Simulation summary

Formula  Symmetry  Method  Result
CaPt₂Si₃  #12  r²SCAN  shortest Pt–Si distance 2.39 angstrom; first-neighbor distance r(Si–Si) 2.44 angstrom; shortest Ca–Si distance 3.03 angstrom; shortest Ca–Pt distance 3.09 angstrom
La₂MnIr₄Ga₃  #115  r²SCAN  electronic density of states at the Fermi level N(EF) 0.36 per eV per atom
SrCe₃V₄O₁₆  #115  r²SCAN+U  magnetization M 0.08 Bohr magnetons per atom
La₃Al₂Ge₂  #12  r²SCAN  plasma frequency 2.52 eV; Fermi-surface rms average of vF 3.61 ×10⁵ m/s; bulk resistivity × electron mean free path 29.4 ×10⁻¹⁶ Ω m²; minimum plasma energy ħω_p 2.41 eV; largest principal value of ωp 2.64 eV; ρλ along the most favorable axis 28.0 ×10⁻¹⁶ Ω m²